First-principles data

A15 Cr$_{3}$Ir, cobalt atom occupying an iridium lattice site, Co doping level: 25%
functional: r2SCAN+rVV10
density of states N(E) averaged over approximately E$_{F}$ ± 0.4 eV: 1.236 states/eV per atom

B2 PdAl (space group Pm-3m), titanium atom occupying an aluminum lattice site, 1/16 substitution
functional: HSE06
density of states N(E) averaged over approximately E$_{F}$ ± 0.4 eV: 0.328 states/eV per atom